Calculated properties

We ran LAK on r2SCAN geometries on heavily tin-doped GaN (P63mc, 6.25% of the nitrogen replaced, 2.7×10²¹ dopant atoms/cm³) (regularly spaced neutral dopants, constrained to the pristine r2SCAN cell, no SO coupling) (remark: not checked against measurements) and found that its calculated mean energy of the second-lowest minority-spin impurity band in the gap above the valence band edge is 1.89 eV, its calculated bottom of the second-lowest minority-spin impurity band in the gap above the valence band edge is 1.53 eV, its calculated E_top − E_VBM of the second-lowest minority-spin impurity band in the gap is 3.36 eV, its fractional occupancy of the second-lowest impurity band in the band gap, minority spin is 82 %, its Sn character of the second-lowest minority-spin in-gap impurity band is 35 % and its weight of the second-lowest minority-spin in-gap impurity band on the atoms neighboring Sn is 25 %.